Task: estimate the r2SCAN+rVV10 shifted to the HSE06 gap result for C16H12N2S4 (space group P-1).
Answer: n∞ 1.96, ε∞ 3.83, refractive index at 589 nm 2.05, long-wavelength refractive-index anisotropy 0.642, 589 nm birefringence 0.776 and Vd 13

Q: What does r2SCAN shifted to the HSE06 gap give for NaPTeO5 (space group P-1)?
A: The n∞ is 1.82, the ε∞ is 3.31, the refractive index at 589 nm is 1.85, the long-wavelength refractive-index anisotropy is 0.152, the 589 nm birefringence is 0.169 and the Vd is 34.

Q: What does r2SCAN+rVV10 shifted to the HSE06 gap give for RhAg₂TlBr₆ (space group R3̄)?
A: The n∞ is 2.25, the ε∞ is 5.07, the refractive index at 589 nm is 2.43, the long-wavelength refractive-index anisotropy is 0.007, the 589 nm birefringence is 0.024 and the direct optical absorption onset E_onset at 1 μm⁻¹ is 2.56 eV.

Q: What does r2SCAN+rVV10 shifted to the HSE06 gap give for GaAuSe₂ (space group I4̄2m)?
A: The n∞ is 2.72, the ε∞ is 7.42, the refractive index at 589 nm is 2.99, the long-wavelength refractive-index anisotropy is 0.089, the 589 nm birefringence is 0.067 and the direct optical absorption onset E_onset at 1 μm⁻¹ is 2.71 eV.

Task: estimate the r2SCAN+U shifted to the HSE06 gap result for Ce5C2Cl9 (space group P-1).
Answer: n∞ 2.19, ε∞ 4.81, refractive index at 589 nm 2.40, long-wavelength refractive-index anisotropy 0.186, 589 nm birefringence 0.325 and direct optical absorption onset E_onset at 1 μm⁻¹ 2.44 eV

Task: estimate the r2SCAN+rVV10 shifted to the HSE06 gap result for PaK₃S₈ (space group I4̄2m).
Answer: n∞ 2.16, ε∞ 4.67, refractive index at 589 nm 2.32, long-wavelength refractive-index anisotropy 0.228, 589 nm birefringence 0.246 and direct optical absorption onset E_onset at 1 μm⁻¹ 2.75 eV

Task: estimate the r2SCAN shifted to the HSE06 gap result for Ag₂PdS₂O₈ (space group P1̄).
Answer: n∞ 1.84, ε∞ 3.40, refractive index at 589 nm 1.91, long-wavelength refractive-index anisotropy 0.237, 589 nm birefringence 0.320 and Vd 13

Q: What does r2SCAN+rVV10 shifted to the HSE06 gap give for C₁₁H₁₆N₂O₅S (space group P1̄)?
A: The n∞ is 1.75, the ε∞ is 3.05, the refractive index at 589 nm is 1.80, the long-wavelength refractive-index anisotropy is 0.300, the 589 nm birefringence is 0.357 and the Vd is 16.

Task: estimate the r2SCAN+U shifted to the HSE06 gap result for manganese gallium oxide (space group Imma).
Answer: n∞ 1.96, ε∞ 3.86, refractive index at 589 nm 2.02, long-wavelength refractive-index anisotropy 0.020, 589 nm birefringence 0.027 and direct optical absorption onset E_onset at 1 μm⁻¹ 2.60 eV

Task: estimate the r2SCAN+rVV10 shifted to the HSE06 gap result for C14H9Cl3N2 (space group P-1).
Answer: n∞ 1.85, ε∞ 3.41, refractive index at 589 nm 1.90, long-wavelength refractive-index anisotropy 0.269, 589 nm birefringence 0.307 and Vd 21

Q: What does r2SCAN+U shifted to the HSE06 gap give for VNbO₄ (space group C2/c)?
A: The n∞ is 2.47, the ε∞ is 6.11, the refractive index at 589 nm is 2.68, the long-wavelength refractive-index anisotropy is 0.240, the 589 nm birefringence is 0.312 and the direct optical absorption onset E_onset at 1 μm⁻¹ is 2.33 eV.

Task: estimate the r2SCAN+rVV10 shifted to the HSE06 gap result for Fr₂ICl (space group R3̄m).
Answer: n∞ 1.69, ε∞ 2.85, refractive index at 589 nm 1.72, long-wavelength refractive-index anisotropy 0.010, 589 nm birefringence 0.011 and Vd 32

Q: What does r2SCAN shifted to the HSE06 gap give for Sn₂Rb₂CsF₇ (space group C2/m)?
A: The n∞ is 1.60, the ε∞ is 2.55, the refractive index at 589 nm is 1.63, the long-wavelength refractive-index anisotropy is 0.040, the 589 nm birefringence is 0.049 and the Vd is 25.

Task: estimate the r2SCAN shifted to the HSE06 gap result for SnP3O9 (space group P-6c2).
Answer: n∞ 2.07, ε∞ 4.28, refractive index at 589 nm 1.02, long-wavelength refractive-index anisotropy 1.101, 589 nm birefringence 1.649 and direct optical absorption onset E_onset at 1 μm⁻¹ 1.40 eV

Q: What does r2SCAN shifted to the HSE06 gap give for Na₂PtSe₂O₆ (space group C2/m)?
A: The n∞ is 1.86, the ε∞ is 3.45, the refractive index at 589 nm is 1.90, the long-wavelength refractive-index anisotropy is 0.216, the 589 nm birefringence is 0.249 and the Vd is 25.

Q: What does r2SCAN+rVV10 shifted to the HSE06 gap give for TiBrCl₃ (space group Pmn2₁)?
A: The n∞ is 1.88, the ε∞ is 3.54, the refractive index at 589 nm is 1.95, the long-wavelength refractive-index anisotropy is 0.071, the 589 nm birefringence is 0.093 and the Vd is 17.

Q: What does r2SCAN+rVV10 shifted to the HSE06 gap give for NpHgSrI₆ (space group P312)?
A: The n∞ is 2.65, the ε∞ is 7.02, the refractive index at 589 nm is 2.31, the long-wavelength refractive-index anisotropy is 0.008, the 589 nm birefringence is 0.008 and the direct optical absorption onset E_onset at 1 μm⁻¹ is 0.70 eV.

Q: What does r2SCAN+rVV10 shifted to the HSE06 gap give for C₁₉H₁₅N₃OS (space group P2₁)?
A: The n∞ is 1.85, the ε∞ is 3.44, the refractive index at 589 nm is 1.94, the long-wavelength refractive-index anisotropy is 0.242, the 589 nm birefringence is 0.342 and the Vd is 11.

Task: estimate the r2SCAN+rVV10 shifted to the HSE06 gap result for IrTe₆I₃ (space group R3̄c).
Answer: n∞ 3.72, ε∞ 13.9, refractive index at 589 nm 4.06, long-wavelength refractive-index anisotropy 0.476, 589 nm birefringence 0.480 and direct optical absorption onset E_onset at 1 μm⁻¹ 1.30 eV

Q: What does r2SCAN+rVV10 shifted to the HSE06 gap give for Rb3K2CuSb2 (space group R-3m)?
A: The n∞ is 2.49, the ε∞ is 6.22, the refractive index at 589 nm is 3.14, the long-wavelength refractive-index anisotropy is 0.371, the 589 nm birefringence is 0.830 and the direct optical absorption onset E_onset at 1 μm⁻¹ is 2.19 eV.

Q: What does r2SCAN+U shifted to the HSE06 gap give for cubic double perovskite CrSr₂SbO₆?
A: The n∞ is 1.95, the ε∞ is 3.80, the refractive index at 589 nm is 1.98, the Vd is 40, the direct optical absorption onset E_onset at 1 μm⁻¹ is 5.25 eV and the calculated absorption onset energy minus bandgap is 2.06 eV.

Q: What does r2SCAN+rVV10 shifted to the HSE06 gap give for Sr₄P₂BrCl (space group P2/m)?
A: The n∞ is 2.25, the ε∞ is 5.06, the refractive index at 589 nm is 2.52, the long-wavelength refractive-index anisotropy is 0.020, the 589 nm birefringence is 0.109 and the direct optical absorption onset E_onset at 1 μm⁻¹ is 2.32 eV.

Task: estimate the r2SCAN+rVV10 shifted to the HSE06 gap result for SrCaCdP2 (space group Cmc21).
Answer: n∞ 2.87, ε∞ 8.23, refractive index at 589 nm 3.35, long-wavelength refractive-index anisotropy 0.070, 589 nm birefringence 0.163 and direct optical absorption onset E_onset at 1 μm⁻¹ 1.98 eV

Task: estimate the r2SCAN+rVV10 shifted to the HSE06 gap result for SnAg₂BaTe₃Se (space group P1).
Answer: n∞ 2.96, ε∞ 8.76, refractive index at 589 nm 3.44, long-wavelength refractive-index anisotropy 0.294, 589 nm birefringence 0.682 and direct optical absorption onset E_onset at 1 μm⁻¹ 1.42 eV

Task: estimate the r2SCAN shifted to the HSE06 gap + SOC result for PbCs₆Br₈ (space group R3̄).
Answer: n∞ 1.76, ε∞ 3.11, refractive index at 589 nm 1.81, long-wavelength refractive-index anisotropy 0.007, 589 nm birefringence 0.008 and Vd 21

Task: estimate the r2SCAN+rVV10 shifted to the HSE06 gap result for CuLaBr₄ (space group C2/c).
Answer: n∞ 1.98, ε∞ 3.93, refractive index at 589 nm 2.04, long-wavelength refractive-index anisotropy 0.080, 589 nm birefringence 0.091 and Vd 25

Task: estimate the r2SCAN+rVV10 shifted to the HSE06 gap result for C7H13N3O5 (space group P21).
Answer: n∞ 1.63, ε∞ 2.64, refractive index at 589 nm 1.64, long-wavelength refractive-index anisotropy 0.177, 589 nm birefringence 0.194 and Vd 51

Task: estimate the r2SCAN shifted to the HSE06 gap result for AuGeP₂O₈ (space group C2/m).
Answer: n∞ 1.87, ε∞ 3.48, refractive index at 589 nm 2.15, long-wavelength refractive-index anisotropy 0.124, 589 nm birefringence 0.387 and direct optical absorption onset E_onset at 1 μm⁻¹ 2.24 eV

Q: What does r2SCAN+rVV10 shifted to the HSE06 gap give for LiAuI₄O₁₂ (space group P1̄)?
A: The n∞ is 2.12, the ε∞ is 4.48, the refractive index at 589 nm is 2.20, the long-wavelength refractive-index anisotropy is 0.221, the 589 nm birefringence is 0.260 and the Vd is 18.

Task: estimate the r2SCAN+rVV10 shifted to the HSE06 gap result for (S8)3(AsI3) (space group R3m).
Answer: n∞ 2.31, ε∞ 5.35, refractive index at 589 nm 2.45, long-wavelength refractive-index anisotropy 0.453, 589 nm birefringence 0.543 and Vd 12
When (S8)3(AsI3) (R3m) is measured, the refractive index is 1.8636 (at 589 nm, along c).

Task: estimate the r2SCAN+rVV10 shifted to the HSE06 gap result for C₁₆H₂₀NiO₁₀ (space group P1̄).
Answer: n∞ 1.79, ε∞ 3.19, refractive index at 589 nm 1.84, long-wavelength refractive-index anisotropy 0.450, 589 nm birefringence 0.540 and Vd 17

Task: estimate the r2SCAN+rVV10 shifted to the HSE06 gap result for CsAuPuS3 (space group Cmcm).
Answer: n∞ 2.72, ε∞ 7.40, refractive index at 589 nm 2.40, long-wavelength refractive-index anisotropy 0.722, 589 nm birefringence 0.166 and direct optical absorption onset E_onset at 1 μm⁻¹ 1.42 eV